Simulation summary

- V3Te4 (space group C2/m, monoclinic): r2SCAN+rVV10 width of the photon-energy range with indefinite permittivity 0.00 eV, C*ab 1, CIELAB lightness 68, CIELAB red–green component 1, b* value -1, integrated solar absorptance A_sol of an optically flat surface 61 %